Within DFT-r2SCAN, hexagonal La2Ni2GeP (space group P-6m2) is found to have a n(Ge 4s) per atom summed over filled states of 1.4, a centroid of the occupied Ge 4s PDOS (EF = 0) of -8.52 eV, a n(Ge 4p) per atom summed over filled states of 3.2, a centroid of the occupied Ge 4p PDOS (EF = 0) of -2.31 eV, a n(P 3p) per atom summed over filled states of 3.9 and a centroid of the occupied P 3p PDOS (EF = 0) of -3.32 eV.
La2Ir4ZnSi3 (space group P-4m2) was studied in DFT-r2SCAN, where its real part of the dielectric function at 633 nm equals 3.6 and its imaginary part of the dielectric constant at a wavelength of 633 nm equals 21.
Within DFT-r2SCAN, ScAgZn4 (space group F-43m) is found to have a g(EF) of 0.55 per eV per atom.
Hf2PdGa (space group Amm2) was studied in DFT-r2SCAN, where its ⟨q_Bader⟩(Hf) equals 1.42 e, its ⟨q_Bader⟩(Pd) equals -1.65 e and its ⟨q_Bader⟩(Ga) equals -1.18 e.